Crystal	Case	Functional	Remark	Result
bare (0001) β-Si3N4	surface N atom (bonded to 2 Si, and to C of the adsorbate; 0.3 Å below the adsorbate-free surface's top heavy atom) beside intact adsorbed acetic acid, areal coverage of 0.67 per square nanometer	PBEsol ΔSCF on r2SCAN+rVV10 geometries	its lab check passed, but had no case like this; the surface is metastable, as it has a lower form; at best metastable, as a reacted form is lower	N 1s XPS binding energy referred to the vacuum level of the surface before adsorption and calibrated to a single measured peak 403.90 eV; N 1s chemical shift referenced to the substrate's own N 1s line 1.09 eV
SiO2 (amorphous, 4.1 surface OH per nm²)	N atom (in C4H12NSi; bonded to H, C and Si; accepting an H bond from O) of the adsorbed product of the step O-H* + SiH2(NHtBu)2 → O-SiH2(NHtBu)* + tBuNH2, areal coverage of 0.69 per square nanometer	PBEsol ΔSCF on r2SCAN+rVV10 geometries	its lab check passed, but had no case like this; one small patch, and a learned potential made the glass; the surface is metastable, as it has a lower form; the product may have lower forms	N 1s XPS binding energy referred to the vacuum level of the surface before adsorption and calibrated to a single measured peak 404.34 eV